α-cristobalite SiO2(101) with 4.9 single silanols per nm², reaction O-GaMe2* + OH → O-GaMe(CH2)* + H2O (hydrogen abstraction by a radical; following O-H* + GaMe3 → O-GaMe2* + CH4; the grafted Ga is bonded to one O and one OH of the surface), 1.63 nm² cell; RPBE//r2SCAN+rVV10 (remark: not checked against measurements; a lower path may exist; depends by tenths of an eV on whether the radical is hydrogen-bonded; depends on whether the radical takes a hydrogen bond; the saddle may be that of another motion); ΔE‡ relative to the adsorbed reactants: 0.20 eV; barrier height measured from the separated reactants: -0.09 eV; reverse energy barrier from the product state before desorption: 0.61 eV